{"formula": "sapphire (Al2O3)", "case": "Na at the Al position, charge -2, atom: Al with 6 O at 1.89 to 1.93 Å, 2.7 Å from the defect", "xc": "r2SCAN ΔSCF", "remark": "such values missed their lab check, which had only other elements", "core-level Al 2p binding-energy shift (relative to the perfect crystal) [eV]": -1.14, "initial-state part of the Al 2p shift (relative to the perfect crystal) [eV]": -1.15, "final-state (screening) part of the Al 2p shift (relative to the perfect crystal) [eV]": 0.01}